With hybrid DFT (HSE06), we obtain for the (Mn_Ga + F_N) complex in wurtzite gallium nitride (spin-polarized, total moment 4 μB at charge state +2 and 5 μB at charge state +1) a mass-weighted structural difference ΔQ = (Σ mi ΔR_i²)^½ between charge states +2 and +1 of 1.73 amu^½ Å and a max. atomic displacement, +2/+1 of 0.17 Å.
With DFT (r2SCAN), we obtain for the Tc_Al defect in alpha-alumina (spin-polarized, total moment 2 μB at charge state +2 and 3 μB at charge state +1) a mass-weighted structural difference ΔQ = (Σ mi ΔR_i²)^½ between charge states +2 and +1 of 0.98 amu^½ Å and a max. atomic displacement, +2/+1 of 0.10 Å.
Calculations on the (Mg_Si + Be_Si) complex in 4H-silicon carbide (at two h-type Si lattice sites, spin moment 1 μB in the -1 charge state and 0 μB in the -2 charge state, the -2 state being metastable rather than the lowest-energy form) with HISS (remark: the spin is unsure) yield a mass-weighted structural difference ΔQ = (Σ mi ΔR_i²)^½ between charge states -1 and -2 of 0.87 amu^½ Å and a max. atomic displacement, -1/-2 of 0.09 Å.